First-principles data

low-density amorphous InGaZnO₄ (5.53 g/cm³), Ga atom (bonded to 5 O; to 4 O without the defect; 2.46 Å from the defect) at interstitial H (charge -1; as a hydroxyl; nearest metals Zn at 2.4 Å, Ga at 2.4 Å, Ga at 2.5 Å, Ga at 2.6 Å and In at 2.7 Å) | r2SCAN (remark: not checked against measurements; a learned potential made the glass; metals trap two of the electrons, and in HSE06 such forms are almost never as stable as charge +1; includes a lasting rearrangement of the glass; without the cell's charged background, about 0.2 eV higher per unit of positive charge; with the core hole its sign may differ) | initial-state Ga 1s binding-energy shift (relative to its element's mean in the defect-free film) 0.06 eV | initial-state Ga 1s binding-energy shift (relative to the same atom without the defect) 0.07 eV